Formula, System, Method, Remark, Result
"amorphous multicomponent oxide with In, Ga and Zn cations in a mole ratio of 3:1:1", "In atom (bonded to 5 O and 1 H; to 6 O without the defect; 1.83 Å from the defect) at an O vacancy holding one H (charge -1; as H on metal; the missing O was bonded to 3 In; nearest metals In at 1.8 Å, In at 2.0 Å, In at 2.5 Å, Zn at 2.6 Å and In at 3.6 Å)", LAK on r2SCAN geometries, "such values missed their lab check, which had only other elements; a learned potential made the glass; metals trap two of the electrons, and in HSE06 such forms are almost never as stable as charge +1", quadrupole coupling C_Q of ¹¹⁵In 132 MHz
gas-phase ion-pair formation e⁻ + AlCpCl → AlCl⁺ + Cp⁻ + e⁻, -, CCSD(T)//ωB97X-D3(BJ), not checked against measurements, thermochemical threshold energy at 0 K 8.98 eV
the gas-phase dissociation GeO(OH)⁻ → Ge(OH) + O⁻, -, ωB97M-V//ωB97X-D3(BJ), not checked against measurements, dissociation energy at 0 K 5.53 eV
one N atom replacing one O atom in amorphous In-Ga-Zn oxide (In:Ga:Zn atomic ratio 2:1:1), "oxygen position formerly bound to gallium (1.84 Å), zinc (1.86 Å) and indium (2.14 Å)", HSE06 (relaxed in HSE06), "a learned potential made the glass; not checked against measurements, and a related check on crystals missed; one site in one model", "reaction energy of filling the O vacancy (negative if favourable) (from ½N2, charge 0 when empty and -1 when filled, Fermi level at the conduction band minimum) 0.26 eV; reaction energy of filling the O vacancy (negative if favourable) (from ½N2, charge +2 when empty and -1 when filled, Fermi level at the conduction band minimum) 0.64 eV"
cubic diindium trioxide, "Ti substituting for In (TiIn), In site with C2 symmetry, charge state +1, free-carrier scattering neglected, defect concentration 1 × 10²⁰ cm⁻³", HSE06 (partly with r2SCAN force constants) + T-matrix and Boltzmann transport, the same calculation in r2SCAN missed its lab check on dopants that give free carriers; the defect's scattering is probably a little low, reduction of the lattice thermal conductivity at 300 K 5.6 %; added thermal resistivity at 300 K 4.7 m K/kW
aqueous equilibrium [TaO(OH)4(H2O)]⁻ + C2H5NO2 ⇌ [TaO(C2H4NO2)(OH)3]⁻ + 2 H2O, "ligand, in any protonation state: glycinate", LC-ωPBE-D3(BJ)/SMD//B3LYP-D4 with no outer waters, "not checked against measurements, and ωB97M-V/SMD's mean absolute error on binding constants is 8.1 log units", log10 of the equilibrium constant at 25 °C 7.4
the reaction Mo(Cp)* → Mo* + (Cp)* on Si-terminated tetragonal MoSi2(112), -, harmonic transition-state theory on optB88-vdW//rev-vdW-DF2, the same calculation in rev-vdW-DF2 missed its lab check on barriers; a much lower path may exist, log10 of the forward rate constant in s⁻¹ (200 °C) -16.1; log10 of the forward rate constant in s⁻¹ (300 °C) -11.0; log10 of the forward rate constant in s⁻¹ (400 °C) -7.4
amorphous In-Ga oxide (In:Ga = 2:1), "O atom (bonded to 3 In and 1 Ga at 1.94 to 2.51 Å), defect-free, quenched sample 1", DFT (r2SCAN), such values missed their lab check; a learned potential made the glass, quadrupole coupling C_Q of ¹⁷O -2.73 MHz; field-gradient asymmetry η 0.71
polar orthorhombic (Pca21) ZrO2 with Y on 6.25% of the cation sites and Nb on 6.25% of the cation sites, "stress-free, one quasi-random Zr28Y2Nb2O64 cell", r2SCAN+rVV10, -, mean Bader charge of Y 2.25 e; mean Bader charge of Zr 2.69 e; mean Bader charge of Nb 2.88 e; mean Bader charge of O -1.34 e
"ZrO2:Ge (Pca2₁, Ge on 6.25% of cation sites)", "Zr30Ge2O64 SQS (one configuration), (111) film strained biaxially by -1%, collective polarization reversal, anions crossing the cation planes, Pbcm-mediated", r2SCAN+rVV10, this method missed its lab check; real films switch at far lower fields, intrinsic coercive field from the path's steepest slope (forward) 15.9 MV/cm; intrinsic coercive field from the path's steepest slope (backward) 16.3 MV/cm
gas-phase reaction BMe3 + H2S → BMe2(SH) + CH4, -, transition-state theory on CCSD(T)//PBE0-D3(BJ), not checked against measurements; the barrier from the reactants' complex may be much higher, log10 of the rate per molecule in s⁻¹ under 100 Pa of the co-reactant (200 °C) -8.8; log10 of the rate per molecule in s⁻¹ under 100 Pa of the co-reactant (300 °C) -6.8; log10 of the rate per molecule in s⁻¹ under 100 Pa of the co-reactant (400 °C) -5.4
rutile TiO2 with 2 Al for Ti and 1 O vacancy in 16 formula units, "lowest arrangement found, (101) film at -1% biaxial strain, space group P1, the ideal rutile cell's axes", DFT (LDA), not checked against measurements; the rutile cell can't hold a distortion that may lower it; for one orientation of the dopants; undoped rutile TiO2 comes out much too soft; includes local shifts around the defects, mean polar displacement of Ti along a 0.033 Å; mean polar displacement of Ti along b 0.033 Å; mean polar displacement of Ti along c 0.000 Å